When an isolated neutral Kr–Hf atom pair (unrestricted formalism, lowest electronic state obtained) is calculated with scalar-relativistic ωB97M-V (remark: unlike r2SCAN's), the 2M_S at R = 1.1 Å is 0.00, the 2M_S at R = 1.2 Å is 2, the 2M_S at R = 1.3 Å is 2, the 2M_S at R = 1.4 Å is 2, the 2M_S at R = 1.5 Å is 2 and the 2M_S at R = 1.6 Å is 2.

When a nitrogen–lithium defect pair (N(O)–Li(Zn)) in monoclinic indium gallium zinc oxide (P2/m, no. 10) (Ga and Zn ordered in rows, charge +3, spin 1/2, on the O site with 2 Ga and 2 Zn at a mean 1.99 Å, about C1 symmetry, nucleus: Ga with 5 O at 1.84 to 2.11 Å, 2.67 Å from the atom with the most spin) is calculated with HSE, the CQ(⁶⁹Ga) is 28.4 MHz, the EFG asymmetry (Vxx − Vyy)/Vzz is 0.63, the net spin within the atom's Voronoi cell is 0.007 electrons, the s-projected spin magnetization within the atom's PAW sphere is 0.003 electrons, the atomic p spin population ρp (PAW sphere) is 0.003 electrons and the d-orbital spin population in the atom's PAW sphere is 0.003 electrons.

We ran LDA on (Zn, Zr)-codoped w-Al0.75Sc0.25N with Zn on 8.33% and Zr on 8.33% of cation sites (zero stress, one Al28Sc12Zr4Zn4N48 special quasirandom structure (SQS)) (remark: the same calculation in r2SCAN+rVV10 missed its lab check) and found that its in-plane optical dielectric constant (perpendicular to c) is 5.73 and its extraordinary component of the high-frequency dielectric tensor, E ∥ c is 6.08.

We ran LAK on r²SCAN geometries on an O atom (bonded to 2 In and 2 Ga at 1.87 to 2.28 Å) in a-InGaZnO (In:Ga:Zn = 2:2:1) (defect-free, melt-quenched sample 8) (remark: such values missed their lab check; a learned potential made the glass) and found that its oxygen-17 quadrupolar coupling C_Q is 2.49 MHz.

We ran transition-state theory on r²SCAN+rVV10 on trichloro(cyclopentadienyl)hafnium adsorbed on a full inhibitor layer of acetic acid (bound by AcOH + NH2* → C2H3O2* + NH3; 4.3 per nm²) on amorphous Si3N4 with surface densities of 4.3 NH2 and 4.3 NH per nm² (1.16 nm² supercell, gas pressure 10 Pa) (remark: not checked against measurements; one patch of a glass that a learned potential made; the slab has a lower form; with estimated vibrations) and found that its base-10 logarithm of the equilibrium fractional coverage of the intact adsorbate at 250 °C, without reactions is -7.1.

We ran detailed balance with unit sticking on optB88-vdW//rev-vdW-DF2 on atomic I adsorbed on Co/Si-terminated CoSi(100) (remark: the same calculation in rev-vdW-DF2 missed its lab check on binding energies) and found that its log10 of the rate constant for desorption in s⁻¹ at 200 °C is -14.3, its log10 of the rate constant for desorption in s⁻¹ at 300 °C is -9.4 and its log10 of the rate constant for desorption in s⁻¹ at 400 °C is -6.0.

When a recoiling C atom in cubic carborundum (F-43m, no. 216) (struck atom bonded to 4 Si, 39.1 eV transferred, single event, 184 atoms per cell, 0 K, initial momentum along [0.32 -0.48 1], 26° off the direction to a bonded atom, Si lying 1.7 Å downrange at a lateral offset of 0.8 Å) is calculated with PBEsol on r²SCAN geometries (remark: not checked against measurements), the stored energy E_stored of the displacement damage after structural relaxation is 10.51 eV.

When HNMe2 adsorbed on Ir(111), with a quarter layer of O in fcc hollows (2×2) (0.98 intact molecules per nm²) is calculated with r²SCAN+rVV10, the shortest N_ads–Ir_surf bond distance is 2.20 angstrom and the maximum adsorption-induced C–N bond length change is 0.032 angstrom.

We ran PBEsol + Landauer transport on interstitial O at the asymmetric 70° grain boundary (10 -6 -4 1)/(8 -6 -2 -9) in hcp Ru (site ranked 130 of 137 from the most stable by a learned potential, 0.99 solute atoms per nm²) (remark: the same calculation in r2SCAN missed its lab check on pure metals' clean boundaries) and found that its additional specific resistance due to the solute is 0.018 fΩ m², its resistance–area product (RA) is 0.780 fΩ m², its mean probability of electron backscattering into the (10 -6 -4 1) grain for incidence from that grain is 52.2 %, its mean probability of electron backscattering into the (8 -6 -2 -9) grain for incidence from that grain is 58.0 % and its area-normalized Landauer conductance is 0.7056 ×10¹⁵ S/m².

When cubic titanium(III) nitride (Fm-3m, no. 225) (under [100] uniaxial compressive stress) is calculated with r²SCAN (remark: not checked against measurements; approximate; only a few wavevectors were tested), the true stress at the onset of the first instability (soft phonon mode) is 135.6 GPa and the engineering compression strain at which the crystal first becomes unstable is 12.0 %.

When an N vacancy near the interface of Si3N4 on the polar faces of Al0.25Ga0.75N (5.8 Å into the Al0.25Ga0.75N from interface 2, the N face, (000-1), of Al0.25Ga0.75N against Si3N4, at a site bonded to 2 Al + 2 Ga) is calculated with HSE (remark: one site in one model), the M_tot (spin) for charge state +2 is 1 μ_B, the d(Ga–Ga), shortest across the vacancy in the +2 charge state is 3.45 angstrom and the largest Hirshfeld-projected spin on any one atom, an Ga atom, charge state +2 is 0.19 μ_B.

When a silicon–carbon defect pair (Si(Hf)–C(O)) in monoclinic hafnium zirconate (Pc, no. 7) (polar orthorhombic phase, Hf and Zr in alternate (001) planes, charge +4, at a 4-fold site of O, C1 symmetry, atom: the defect's Si, with 4 O, 1 C and 1 Zr as neighbours) is calculated with r²SCAN, the Einstein wavenumber ν̃_E in the stiffest direction with the remaining atoms held fixed is 676 cm^-1, the Einstein wavenumber along the intermediate principal axis (all other atoms fixed) is 624 cm^-1 and the Einstein-oscillator wavenumber ν̃_E for one atom vibrating along its axis of smallest force constant in an otherwise rigid lattice is 445 cm^-1.

When IrAl (CsCl prototype), Σ3 (111)[1-10] symmetric tilt grain boundary, Si on Al site (solute coverage of one atom per 0.62 nm²) is calculated with GGA-PBEsol (remark: not checked against measurements; the fracture surfaces are metastable), the Rice-Wang change in work of separation per solute atom, solute at its most stable site on either fracture surface (negative if embrittling) is -0.62 eV.

When a fluorine–aluminum defect pair (F(i)–Al(Si)) in α-quartz silicon(IV) oxide (P3_221, no. 154) (charge -1, spin 1/2, about C1 symmetry, nucleus: F with 1 Si at 1.75 Å and 1 O at 1.99 Å, part of the defect, 1.99 Å from the atom with the most spin) is calculated with DD-PBE0 on HSE06 geometries, the a_iso(¹⁹F) is 389 MHz, the anisotropic ¹⁹F hyperfine constant b (A∥ = a + 2b) is 432 MHz and the net spin within the atom's Voronoi cell is 0.206 electrons.

When the gas-phase dissociative ionization e⁻ + W(NMe2) → W + NMe2⁺ + 2 e⁻ is calculated with ωB97M-V//ωB97X-D3(BJ) (remark: not checked against measurements; includes a large, rough spin-orbit shift; a ground state's spin is unsure; the ion is taken intact, though it has a lower isomer), the thermochemical threshold Eth(0 K) is 12.42 eV.

We ran r²SCAN on an O atom (bonded to 4 Zn; 3.41 Å from the defect) at interstitial H (charge +1; as a hydroxyl; nearest metals Zn at 2.3 Å, In at 2.4 Å, In at 2.5 Å, Zn at 2.6 Å and In at 3.0 Å) in a-InGaZnO (In:Ga:Zn = 5:1:6) (remark: not checked against measurements; a learned potential made the glass; without the cell's charged background, about 0.2 eV higher per unit of positive charge; with the core hole its sign may differ) and found that its initial-state O 1s core-level shift (CLS) from the mean O binding energy in the defect-free film is -0.04 eV and its initial-state chemical shift of the O 1s XPS binding energy from the same atom's defect-free value is 0.12 eV.

We ran ωB97M-V//PBE0-D3(BJ) on the gas-phase reaction Rh(EtCp)(cod) → RhH(cod) + cyclo[C(CHCH3)CHCHCHCH] (cod: 1,5-cyclooctadiene) (remark: not checked against measurements) and found that its reaction enthalpy at 298 K is 321.5 kJ mol⁻¹.

We ran transition-state theory on rev-vdW-DF2//r²SCAN+rVV10 (no better than guessing on published processes) on the initial uptake of MoCl5 after the inhibitor bis(dimethylamino)dimethylsilane (100 Pa; a full layer wherever it stays) on bare W(110) versus amorphous Si3N4 with 4.3 NH2 and 4.3 NH per nm² (precursor partial pressure 10 Pa) (remark: this method missed its lab check on sticking probabilities; first steps on ideal surfaces, not a film's selectivity; one patch of a glass that a learned potential made; the limits are for a further step that takes 1 s or no time; the slab has a lower form; this approach missed its lab check on selectivity; uptake on Si3N4 may be too high; uptake on W(110) may be too high) and found that its lower bound on log10 of the ratio of uptake rates, W(110) to Si3N4, at 550 °C is 0.4 and its upper bound on log10 of the uptake-rate ratio, W(110) to Si3N4, at 550 °C is 1.4.

When Ni in place of one Al atom in the top plane of the Al/Ni-terminated NiAl(110) surface is calculated with r²SCAN+rVV10 on rescaled rev-vdW-DF2 geometries (remark: the same calculation in rev-vdW-DF2 missed its lab check on pure metals), the substitutional incorporation energy of Ni from its ferromagnetic elemental solid, with the displaced Al placed in solid Al is 1.79 eV and the ΔE_seg (this site minus the equivalent site at 4.2 Å depth) is 0.52 eV.

We ran ωB97M-V/SMD//B3LYP-D4 on the transition state in the aqueous oxidation of the Si-Si bond of Si(OH)3-SiH3 (a cluster model of silicon) by ClO⁻ (3 further explicit waters, etchant at 1 mol/L, one-step oxidation; at this point: 2 Si-O bonds form, Si-Si breaks and O-Cl breaks) and found that its Wiberg index of the scissile Si–Si bond to the leaving group is 0.86, its charge of the central Si in Knizia's intrinsic atomic orbital scheme is 1.53 e, its IAO partial charge of the leaving silicon atom is 0.26 e and its WBI(Si–O, forming) is 0.22.

When a regular Si-O bond near the interface of orthorhombic Hf0.5Zr0.5O2(100) on amorphous SiO2 (0.6 Å into the amorphous SiO2 from interface 1, total charge 0, reaction: Si-O + H2 → Si-H + H-O) is calculated with HISS (remark: one path at one site in one model; may include a change elsewhere in the stack; not checked against measurements), the ΔEIS vs. neutral site + H2(g) is -0.04 eV, the transition-state energy relative to the isolated neutral site and gas-phase H2 is 2.78 eV and the final-state energy relative to the isolated neutral site and gas-phase H2 is 2.11 eV.

We ran LDA on Al-substituted polar orthorhombic HfO2 with Al on 12.5% of cation sites and 3.12% of the O sites vacant to compensate it ((001)-oriented film, ε = 0% (biaxial), one Hf28Al4O62 special quasirandom structure, monodomain, x1 along the long cell axis, x3 along P referenced to fluorite) (remark: not checked against measurements; a more distorted form of the stress-free polar phase is lower) and found that its piezoelectric charge constant d33,f of a clamped film, perpendicular to the film plane is -5.47 pm/V.

When an iron–aluminum defect pair (Fe(i)–Al(Si)) in diamond cubic elemental silicon (charge +1, spin 2, about Cs symmetry, nucleus: Si with 4 Si at 2.36 to 2.40 Å and 1 Fe at 2.90 Å, 2.9 Å from the atom with the most spin, mean of 2 alike) is calculated with HSE (remark: the isotropic part lacks core polarization), the ²⁹Si principal hyperfine coupling constant (smallest in magnitude) is -4.96 MHz, the middle principal silicon-29 HFC value by magnitude is -5.20 MHz and the largest-magnitude principal value of the ²⁹Si hyperfine tensor is -6.80 MHz.

When gaseous W(NtBu) (name: (tert-butylimido)tungsten) is calculated with ωB97M-V//ωB97X-D3(BJ), the W-centred 5d character of the orbital holding the additional electron in the structurally relaxed anion is 49 %, the N-centred 2p character of the orbital holding the additional electron in the structurally relaxed anion is 13 %, the N-centred 2s character of the orbital holding the additional electron in the structurally relaxed anion is 4 %, the share of the attached electron's orbital in the relaxed anion not accounted for by the isolated atoms' occupied shells is 27 % and the rms radius of the added electron's orbital at the anion equilibrium geometry is 2.1 angstrom.